Simulation summary

formula & space group & system & method & result \\
\hline
TiClF2 & Cm & - & r²SCAN+U & density 2.92 g/cm³ \\
tetragonal NiIn₂Sn & P4/nmm & no spin & r2SCAN & density 7.77 g/cm³; cohesive energy 3.30 eV/atom; states at Fermi level 0.43 per eV per atom \\
CaGe2F6 & C2/c & - & PBE & density 2.38 g/cm³; energy above competing phases 3 meV/atom; cohesive energy 4.54 eV/atom \\
monoclinic LaTaO₄ & P2/c & - & r2SCAN & density 7.69 g/cm³; energy above competing phases -54 meV/atom; cohesive energy 7.39 eV/atom \\
cubic V₂Co₃NiSi₂ & Pn-3m & - & r2SCAN & density 7.29 g/cm³; energy above competing phases 66 meV/atom; cohesive energy 5.10 eV/atom; states at Fermi level 0.72 per eV per atom \\
monoclinic CaMn₆O₁₀ & C2 & - & PBE+U & density 4.10 g/cm³ \\
tetragonal CsNa₂Mn₃As₃ & P4/nmm & - & r2SCAN & density 4.34 g/cm³; energy above competing phases 59 meV/atom; cohesive energy 2.96 eV/atom \\
cubic Mg₆RuO₈ & Fm-3m & - & r2SCAN & density 4.13 g/cm³; energy above competing phases 38 meV/atom; cohesive energy 5.20 eV/atom \\
tetragonal RbHfF₅ & P4/mmm & - & r2SCAN & density 4.29 g/cm³; energy above competing phases 70 meV/atom; cohesive energy 5.43 eV/atom \\
cubic CrS₃ & Im-3 & - & PBE & density 3.83 g/cm³; energy above competing phases 187 meV/atom; cohesive energy 3.65 eV/atom; states at Fermi level 0.29 per eV per atom \\
orthorhombic La₄Ni₃O₉ & Immm & - & r²SCAN+U & density 7.01 g/cm³; energy above competing phases 101 meV/atom \\
monoclinic Th(AsO₄)Cl & C2/m & - & r2SCAN & density 5.60 g/cm³; energy above competing phases -57 meV/atom; cohesive energy 5.60 eV/atom \\